Computed values

Q: What does DFT (PBEsol) give for FeAuBaF₆ [C2, monoclinic] (remark: doubtful: two programs disagree under PBEsol)?
A: The V/N is 17.1 Å^3/atom.

Task: estimate the r2SCAN meta-GGA result for RbAgC2 [P4/mmm].
Answer: V/N 26.8 Å^3/atom

Q: What does SevenNet-0 (machine-learned potential) give for In₄LaSr₃ [P4/mmm, tetragonal]?
A: The V/N is 33.0 Å^3/atom.

Q: What does DFT (PBEsol) give for Ni₂Co [I4₁/amd, tetragonal]?
A: The V/N is 10.4 Å^3/atom.

Task: estimate the r2SCAN meta-GGA result for VHfO₄ [C2/m, monoclinic].
Answer: V/N 13.0 Å^3/atom

Task: estimate the DFT (PBEsol) result for CuAuSr₂ [P2₁/m, monoclinic].
Answer: V/N 27.7 Å^3/atom

Task: estimate the r2SCAN meta-GGA result for CuMgP2O7 [C2/c].
Answer: V/N 10.7 Å^3/atom

Task: estimate the r2SCAN meta-GGA result for Mn₄Ni₃Co [Im3̄m, cubic].
Answer: V/N 12.3 Å^3/atom

Q: What does PET-OMat-S (machine-learned potential) give for Pt₁₀Sc₂SiGe [I4/mmm, tetragonal]?
A: The V/N is 16.2 Å^3/atom.

Q: What does r2SCAN meta-GGA give for PbSi₄ [Imm2, orthorhombic]?
A: The V/N is 23.4 Å^3/atom.

Q: What does r2SCAN meta-GGA give for Zr₆B₃N₂ [C2/m, monoclinic]?
A: The V/N is 14.8 Å^3/atom.

Task: estimate the MACE-MPA-0 (machine-learned potential) result for BaSrOsRhO6 [R3].
Answer: V/N 13.4 Å^3/atom

Task: estimate the SevenNet-0 (machine-learned potential) result for HgCsBrI₂ [P2₁/m, monoclinic] (remark: doubtful: it relaxed to a cell whose proportions differ from the given one's by over 8%).
Answer: V/N 52.9 Å^3/atom

Q: What does PET-OMat-S (machine-learned potential) give for In₅NiPd₆ [Immm, orthorhombic]?
A: The V/N is 17.2 Å^3/atom.

Q: What does r2SCAN meta-GGA give for Nb₂S [P4/nmm, tetragonal]?
A: The V/N is 17.5 Å^3/atom.

Task: estimate the r2SCAN meta-GGA result for ZnMoNb₂ [P4/mmm, tetragonal].
Answer: V/N 16.4 Å^3/atom